16-formula-unit anatase TiO2 cell containing 1 In_Ti and 1 F_O, most stable configuration found, fully relaxed cell, orthorhombic Pmm2 / r2SCAN+rVV10 (remark: not checked against measurements) / relative contribution of O orbitals to the VB edge 0.96 / fractional contribution of titanium to the conduction band edge 0.98
amorphous oxide with a metal composition of In:Ga:Zn = 1:3:6, O atom (of a hydroxyl; neighbours Zn at 1.98 Å (which has 4 O), Zn at 2.05 Å (4 O), Zn at 2.08 Å (4 O); H at 0.997 Å; 1.0 Å from the defect) at interstitial H (charge +1; as a hydroxyl; nearest metals Zn at 2.4 Å, Zn at 2.4 Å, Zn at 2.5 Å, Ga at 2.6 Å and Zn at 2.6 Å) / r2SCAN (remark: not checked against measurements; a learned potential made the glass; without the cell's charged background, about 0.2 eV higher per unit of positive charge; with the core hole its sign may differ) / initial-state O 1s binding energy relative to the average for oxygen in the defect-free film 0.68 eV / O 1s BE shift (initial state only, same atom, defective minus pristine) 0.55 eV
H scission step SiHOC(CH3)(CHC(CH3)(O))* → SiOC(CH3)(CHC(CH3)(O))* + H* on the (10-11) facet of Ru / optB88-vdW//rev-vdW-DF2 (remark: not checked against measurements) / reaction energy relative to isolated adsorbed species, without coadsorbate interactions -0.61 eV
amorphous Ga-Zn oxide (Ga:Zn = 5:1), O atom (bonded to 3 Ga at 1.83 to 1.98 Å) (the lower in coupling of 2 such), defect-free, quenched sample 7 / HSE06 on r2SCAN geometries (remark: such values missed their lab check; a learned potential made the glass) / ¹⁷O quadrupole coupling C_Q (eQV_zz/h) 5.41 MHz
amorphous In-Ga mixed oxide with a molar In-to-Ga ratio of 1:1, O atom (of a hydroxyl; neighbours Ga at 1.98 Å (which has 5 O), In at 2.03 Å (4 O); H at 0.990 Å; 0.99 Å from the defect) at interstitial H (charge +1; as a hydroxyl; nearest metals In at 2.4 Å, Ga at 2.4 Å, Ga at 2.5 Å, In at 2.6 Å and In at 3.8 Å) / HSE06 ΔSCF on r2SCAN geometries (remark: a learned potential made the glass; without the cell's charged background, about 0.2 eV higher per unit of positive charge) / ΔBE(O 1s) relative to the O mean in the defect-free film 1.63 eV
a Ga vacancy near the interface of pseudomorphic Al0.25Ga0.75N on GaN(0001), 4.2 Å into the Al0.25Ga0.75N from interface 1, the Ga face, (0001), of GaN against Al0.25Ga0.75N, at a site bonded to 4 N, Fermi level at the VBM of GaN, against α-Ga / HSE06 (remark: one site in one model; a hybrid's energy for a metal is a doubtful reference; not checked against measurements) / formation energy of the defect with charge q = 0 7.84 eV / formation energy of the defect with charge q = -1 9.25 eV / formation energy of the defect with charge q = -2 11.01 eV / formation energy of the defect with charge q = -3 13.19 eV
reaction Ni(iPr-dad)2(g) + 25/2 O2(g) → Ni(s) + 12 CO2(g) + 4 HCN(g) + 13 H2(g) + H2O(g), iPr-dad: 1,4-diisopropyl-1,4-diazabutadiene / ωB97M-V with measured sublimation enthalpies (remark: this method missed its lab check) / ΔH(298 K) of reaction -44.39 eV
amorphous In2O3 network, reaction In-O + H2S → In-SH + H-O of one molecule with one In-O bond, before the molecule arrives at one representative 2.15 Å In–O bond, attacked In coordinated by 6 O, leaving O by 3 In at 90° and 119° to that bond / r2SCAN+rVV10 (remark: a learned potential made the glass) / net atomic charge on the attacked In (Bader) 1.94 e / net Bader charge on the departing O -1.27 e
HfO2 (Pca21), F on O's site next to Sr on Hf's site, charge 0, spin 1/2, on the O site with 3 Hf at a mean 2.10 Å, about C1 symmetry, nucleus: Hf with 7 O at 2.03 to 2.27 Å, 3.99 Å from the atom with the most spin / HSE06 (remark: this charge is never the stable one; the electron may be partly the host's own) / Voronoi spin population of the atom 0.009 electrons / site-projected net spin of p character (PAW sphere) 0.002 electrons / d contribution to the site's PAW-sphere spin magnetisation 0.005 electrons
unmodified ZrN (100) surface, ordered monolayer of the carboxylic acid C9H18O2 (R-COOH → RCOO* + ½ H2, R = octyl), coverage 3.82 molecules nm⁻², 2 per surface cell / r2SCAN+rVV10 on rev-vdW-DF2 geometries (remark: this kind of calculation missed its lab check; such changes were mostly too negative) / change in work function after coating (Δφ) 0.24 eV
the reaction SiH2F2* → SiH2F* + F* on Ni/Si-terminated NiSi(010) (axes b < a < c) / rev-vdW-DF2 (remark: not checked against measurements; a bond is so stretched that an adsorbate may be little more than its pieces) / reaction energy relative to isolated adsorbed species, without coadsorbate interactions -0.44 eV
solid Ti(OCH2tBu)2(C6H6NO)2 (C6H6NO has SMILES [O-]Cc1ccccn1), molecular crystal, Cc (No. 9), 2 formula units in the primitive cell / rev-vdW-DF2 (remark: this method missed its lab check on differences between like compounds; this functional's sublimation energies depend on the pseudopotentials) / static sublimation energy without vibrational contributions 177.0 kJ/mol / molar enthalpy of sublimation at T = 298 K, taken as the electronic sublimation energy minus 2RT 172.1 kJ/mol / E_coh (relative to isolated molecules at the in-crystal geometry) 184.1 kJ/mol / intramolecular energy change on going from the crystal conformation to the relaxed gas-phase conformation -7.0 kJ/mol
the aqueous cleavage of the Si-Ge bond of SiF3-Ge(GeH3)3 (a cluster model of SiGe) by water, 3 further explicit waters, in pure water, associative path / PBE0-D3(BJ)/SMD//B3LYP-D4 (remark: this method missed its lab check; in ωB97M-V/SMD it lies below a neighboring minimum, so is no barrier from that side) / Gibbs free energy of TS3 (H transfer) relative to the separated reactants at 25 °C 39.9 kJ/mol
Si vacancy with 2 added H atoms near the HfSiO4/Si(001) interface, 3.1 Å inside the Si from interface 1, where its top (001) surface meets HfSiO4 / TASK (remark: one site in one model; one charge is only metastable; includes a wider rearrangement of the stack; the same calculation in HSE06 missed its lab check) / ε(+2/0) − E_VBM, Si -0.43 eV / ε(+1/0) − E_VBM, Si -0.53 eV / ε(0/-1) − E_VBM, Si 1.16 eV
wurtzite ZnO with In on 8.33% of the cation sites and compensating vacancies on 4.17% of the cation sites, stress-free, one quasi-random Zn42In4O48 cell / r2SCAN (remark: the same calculation in HSE06 missed its lab check) / theoretical VBM–CBM gap (counting any defect levels) 1.08 eV
gaseous Ti(OMe)4, name: tetramethoxotitanium / binary-encounter-Bethe (BEB) theory on G0W0 levels//ωB97X-D3(BJ) (remark: not checked against measurements) / 100 eV total electron ionisation (EI) cross-section 23.2 Å² / 200 eV total electron ionisation (EI) cross-section 19.2 Å² / 500 eV total electron ionisation (EI) cross-section 11.6 Å² / 1000 eV total electron ionisation (EI) cross-section 7.13 Å²
isolated Co_ad on Ag(111) (biaxial tension, ε = 1.5%) / r2SCAN+rVV10 / nearest-neighbor Ag distance at the saddle point of the minimum-barrier hop 2.50 Å / adatom z coordinate at the saddle point of the easiest hop, with the clean surface's topmost atom at z = 0 1.82 Å / net atomic charge from Bader analysis at the saddle of the easiest hop 0.20 e / Hirshfeld spin moment (absolute value) of the diffusing adatom at the top of the lowest hopping barrier 2.16 μB
the reaction AlH(CH3)2* → Al(CH3)2* + H* on Al-terminated RuAl(100) precovered with 1.9 PF3 per nm², 1.07 nm² cell / optB88-vdW//rev-vdW-DF2 (remark: this method puts whole depositions too far uphill; it may split as it lands) / reaction energy relative to isolated adsorbed species, without coadsorbate interactions 0.50 eV
bare WC(0001), ending in W, ordered monolayer of the amine C4H11N (R-NH2 → RNH2*, R = butyl) / rev-vdW-DF2 (remark: this kind of calculation missed its lab check) / grafting density giving the lowest per-molecule energy (of 3.9, 4.55 and 5.47) 3.90 molecules/nm²
tetragonal (P4mm) PbTiO3(001) sandwiched between short-circuited Ir(001) electrodes, 16 cation planes thick, ending in TiO2 below and PbO above, fcc Ir strained to fit the film, abrupt single-domain model, at the bottom electrode / LDA on r2SCAN+rVV10 geometries (remark: the same calculation in r2SCAN+rVV10 missed its lab check; carriers spilled into the film in r2SCAN+rVV10, so barriers and fields reflect a pinned band edge, not the interface; includes any change in the interface's bonding) / ferroelectric modulation of the electron barrier height (polarisation away from minus towards the electrode) 0.95 eV
(100)-oriented germanium (2×1 surface, 1 OH + 1 H on each dimer, all OH on one side of the dimer row), etch step (*Ge)2(*GeH)Ge(OH) + HCl(g) → (*Ge)2GeCl(OH) + *GeH2 (HCl breaking the Ge-Ge dimer bond), reacting Ge with initial Ge–O 1.80 Å and Ge–Ge 2.44, 2.45, 2.51 Å, 2.51 Å bond cleaved, 1.28 nm² supercell / transition-state theory on rev-vdW-DF2//r2SCAN+rVV10 (remark: r2SCAN+rVV10 missed its lab check on barriers; a higher saddle may lie on the way; a lower path may exist) / log10 of the elementary-step rate per free surface site in s⁻¹ from the gas at p = 1 Torr and T = 250 °C -4.2 / log10 of the elementary-step rate per free surface site in s⁻¹ from the gas at p = 1 Torr and T = 600 °C -1.3
single Sb adatom at a close-packed step of fcc Co(100) / transition-state theory on r2SCAN+rVV10 with RPBE's prefactor (remark: this method missed its lab check on barriers) / intralayer hop rate per path on the terrace, 25 °C 19 s⁻¹ / intralayer hop rate per path on the terrace, 100 °C 3200 s⁻¹ / intralayer hop rate per path on the terrace, 250 °C 1.1e+06 s⁻¹ / intralayer hop rate per path on the terrace, 400 °C 2.8e+07 s⁻¹
a Ge vacancy near the interface of SiO2 on Si0.5Ge0.5(001) strained to Si, 9.0 Å into the Si0.5Ge0.5 from interface 2, at a site bonded to 2 Ge + 2 Si / HSE06 (remark: one site in one model; this method missed its lab check) / isotropic Si-29 hyperfine coupling constant of the atom with the largest spin density, charge state +1 -326.7 MHz
(101) surface of α-cristobalite SiO2 with 4.9 Q³ silanols/nm², band of the bend of OH bonded to Si (mixed with the Si-O stretch of OH bonded to Si; motion of the slab's own bonds; 3 modes per cell) at the reacting site after the step O-SiMe3* + HfCl4 → O-HfCl3* + SiMe3Cl (earlier: SiMe3(NMe2) binds at O-H and loses NMe2 as HNMe2), 1.6 nm² surface cell / PBEsol (remark: not checked against measurements; the product may have lower forms; less sure, as it couples to atoms that were held) / IR intensity per cell with the field normal to the surface 110 km/mol